Q: What does harmonic transition-state theory on r2SCAN+rVV10//rev-vdW-DF2 give for the reaction CHCCHCC* → CHCC* + CHC* on Al/Co-terminated CoAl(110) precovered with 6.6 O per nm² (0.91 nm² cell) (remark: the same calculation in rev-vdW-DF2 missed its lab check on clean surfaces' barriers; the energy of spin polarization is rev-vdW-DF2's; the layer rearranges into a higher form than its reference, and a lower one may exist; the barrier may be far too high, as the top wasn't joined to the reactant; no saddle, as the path falls straight to the products; the slab's lower magnetic state isn't used)?
A: The lg(k$_{rev}$/s⁻¹) at 300 °C, site-normalised, unit coverages is -4.5.

Q: What does r2SCAN+rVV10 give for the band of the Ge-H stretch of GeH bonded to three Ge (one mode per cell) beside the reacting site before the step PH3(g) → PH2* + H* (at two bonded surface atoms (bare Ge and bare Ge)) on H/Ge(110) (H-capped everywhere but the reacting site) (cell covering 1.4 square nanometres)?
A: The mean length of the bonds involved in the stretch is 1.550 angstrom and the k$_∥$ (Cartesian, interatomic, along the bond) is 14.3 eV/Å².

Task: estimate the HSE06 hybrid DFT result for Ar in an interstitial position in tetragonal barium titanate [P4mm] (remark: the perfect host is probably unstable at 0 K; a lower state may be missing; the carriers may be the host's own; the guest may have taken a host atom's site; a further charge may be stable; this method missed its lab check).
Answer: most positive thermodynamically stable charge state 2 e and lowest thermodynamically stable charge state 0.00 e

Q: What does r2SCAN molecular dynamics give for a lattice Ga atom given an initial recoil energy in gallium phosphide [F$\bar{4}$3m] (PKA coordinated by 4 P, 144-atom supercell, 0 K, recoil direction [-1 -0.72 0.65], 11° from the direction to a bonded neighbor, impact parameter 0.5 Å with the P atom 2.3 Å ahead, single trajectory, PKA energy 17.2 eV)?
A: The time of maximum potential energy is 126.0 fs, the distance of the primary knock-on atom (PKA) from its initial position when the potential energy is highest is 2.71 angstrom, the closest approach between any two gallium atoms in the cell is 2.26 angstrom, the minimum Ga–P distance reached in the cell is 1.70 angstrom and the closest approach between any two phosphorus atoms in the cell is 1.88 angstrom.

Task: estimate the transition-state theory with Eckart tunneling on PW6B95-D3(BJ)//ωB97X-D3(BJ) result for the gas-phase protolysis WO2Cl2 + HN(CH3)2 → WO2(N(CH3)2)Cl + HCl (remark: the same calculation in ωB97M-V missed its lab check on rates).
Answer: log10 k at 100 °C (high-pressure limit, k in cm³ molecule⁻¹ s⁻¹) -20.7, log10 k at 200 °C (high-pressure limit, k in cm³ molecule⁻¹ s⁻¹) -19.5, log10 k at 300 °C (high-pressure limit, k in cm³ molecule⁻¹ s⁻¹) -18.6 and log10 k at 400 °C (high-pressure limit, k in cm³ molecule⁻¹ s⁻¹) -17.9

Q: What does rev-vdW-DF2 give for the band of the Hf-N stretch of N bonded to two C and Hf (mixed with the N-C stretch of CH2 bonded to C and N; the 2nd highest in wavenumber of 3 such; one mode per cell) at the reacting site after the step O-H* + Hf(NEtMe)4 → O-Hf(NEtMe)3* + HNEtMe on α-cristobalite SiO2(101) with 4.9 single silanols per nm² (1.6 nm² cell) (remark: such values missed their lab check in r2SCAN+rVV10; the product may have lower forms)?
A: The harmonic vibrational wavenumber ν̃ is 505 cm-1.

Task: estimate the PBEsol on r2SCAN geometries result for an Ru atom inserted into amorphous WO$_3$ (charge state +4, E$_F$ at midgap, averaged over the lowest-energy site of each cell) (remark: not checked against measurements; a learned potential made the glass; the glass settled further in some cells).
Answer: insertion energy relative to bulk Ru -0.73 eV and formation energy with μ_Ru set to the energy of an isolated Ru atom -8.50 eV

Task: estimate the RPBE-D3//r2SCAN+rVV10 result for iPrOH adsorbed on fluorinated anatase TiO2(101), with 5.2 terminal F and 5.2 bridging F per nm² (molecular adsorption, coverage 0.86 nm⁻²) (remark: not checked against measurements).
Answer: ΔE$_{ads}$ (negative means binding) -0.45 eV